Simulation summary

At the DD-PBE0 level, F_i in a-InGaZnO4 (fluoride site in the -1 state, F–cation distances 2.11 Å (Zn), 2.25 Å (In), 2.26 Å (In), E_F at the CB edge, vs. ½F2) (remark: a learned potential made the glass; not checked against measurements; one site in one model) shows a formation energy (charge -1) of -3.37 eV. At the rev-vdW-DF2 level, Ru(tmm)(CO)2 adsorbed on Ru(0001) (tmm: trimethylenemethane) (remark: this method missed its lab check) shows a formation energy (against Ru(s), CH4(g), H2O(g) and H2(g)) of 5.36 eV. At the r²SCAN+rVV10//rev-vdW-DF2 level, Mo(110) with adsorbed MoH(CO)3 (remark: the same calculation in rev-vdW-DF2 missed its lab check) shows a formation energy (against Mo(s), CH4(g), H2O(g) and H2(g)) of 2.54 eV. According to hybrid DFT (HSE06), interstitial O near the interface of amorphous Al2O3 on amorphous InGaZn4O7 (1.4 Å into the amorphous Al2O3 from interface 2, bonded to 2 Al + 1 In at charge +1, bonded to 2 Al + 1 In at charge -2, Fermi level at the VBM of amorphous InGaZn4O7, against O2 molecules) (remark: one site in one model; the defect moves or rebonds away from this site; not checked against measurements) has a formation energy (charge +1) of 0.39 eV and a formation energy (charge 0) of 1.24 eV. At the DFT (r2SCAN) level, oxygen interstitial defect in a-Ga-Zn-O, Ga/Zn = 1/5 (at a site where it rests at charge 0 as a peroxide ion, with O bonded to Zn at 2.03 Å, Zn at 2.04 Å, Zn at 2.06 Å, and O bonded to Zn at 1.93 Å, Zn at 2.10 Å, Fermi level at the conduction band minimum, against ½O2) (remark: a learned potential made the glass; not checked against measurements, and a related check on crystals missed; one site in one model) shows a formation energy (charge 0) of 0.51 eV and a formation energy (charge -2) of -0.92 eV. At the RPBE//rev-vdW-DF2 level, IrF adsorbed on Ir(211) with an F precoverage of 5.5 nm⁻² (supercell area of 1.09 nm²) (remark: the same calculation in rev-vdW-DF2 missed its lab check on clean surfaces) shows a formation energy (against Ir(s), HF(g) and H2(g)) of 0.72 eV and a change in adsorption energy from the clean surface (positive if weaker) of 0.88 eV. At the RPBE//rev-vdW-DF2 level, Rh(211) with adsorbed CH2CHC (remark: the same calculation in rev-vdW-DF2 missed its lab check) shows a formation energy (against CH4(g) and H2(g)) of 3.30 eV. According to rev-vdW-DF2, SiH2SiH2/C49-TiSi2(021) (Si-terminated, a < c < b) (remark: this method missed its lab check) has a formation energy (against SiH4(g) and H2(g)) of -1.65 eV. According to rev-vdW-DF2, Co(0001) with adsorbed HCO (remark: this method missed its lab check) has a formation energy (against CH4(g), H2O(g) and H2(g)) of 1.50 eV. At the hybrid DFT (HSE06) level, nitrogen substituting for oxygen in amorphous gallium zinc oxide with Ga:Zn = 5:1 (site: O, original coordination: 2 Ga (1.80, 1.83 Å) + 1 Zn (2.03 Å), Fermi level: CBM, reference states: ½N2 and ½O2) (remark: a learned potential made the glass; not checked against measurements, and a related check on crystals missed; one site in one model) shows a formation energy (charge +1) of 6.32 eV and a formation energy (charge -1) of 3.41 eV. According to HSE06 (relaxed in HSE06), fluorine substituting for oxygen in amorphous indium zinc oxide with In:Zn = 2:1 (at an O site with original In–O bond lengths of 2.04, 2.05 and 2.11 Å, E_F at the CBM, referenced to ½F2 and ½O2) (remark: a learned potential made the glass; not checked against measurements; one site in one model; the ion has left its site, so it's more like an interstitial near a neutral vacancy) has a formation energy (charge -1) of 0.48 eV. According to rev-vdW-DF2, CCCC(CF)O on the Al-terminated (001) surface of θ-phase CuAl2 (remark: this method missed its lab check; the surface itself rearranges) has a formation energy (against CH4(g), H2O(g), HF(g) and H2(g)) of 8.36 eV.